crystal	system	theory	remark	(+2/+1) charge transition level above the a-La2O3 VBM [eV]
O vacancy in the vicinity of the a-SiO2/a-La2O3 interface	4.0 Å from interface 2 in a-La2O3, coordinated by 4 La	TASK	one site in one model; a metastable level in HSE06; the defect moves or rebonds away from this site; not converged with the cell's size; a lower structure may be missing; the same calculation in HSE06 missed its lab check	3.70